Simulation summary

amorphous SiO2 with 4.1 OH per nm², reaction O-H* + O-Cu(hfac)* → (O)2Cu* + Hhfac (later ligand exchange; following O-H* + Cu(hfac)2 → O-Cu(hfac)* + Hhfac; the grafted Cu is bonded to one O and one OH of the surface), 1.45 nm² cell by transition-state theory on r2SCAN+rVV10 (remark: this method missed its lab check on barriers; a higher saddle may lie on the way; a lower path may exist; may be largely strain; one patch of a glass that a learned potential made; the products lie above the transition state) → log10 of the rate constant of crossing the barrier in s⁻¹ (100 °C) -6.4, log10 of the rate constant of crossing the barrier in s⁻¹ (200 °C) -2.3, log10 of the rate constant of crossing the barrier in s⁻¹ (300 °C) 0.3, log10 of the rate constant of crossing the barrier in s⁻¹ (400 °C) 2.1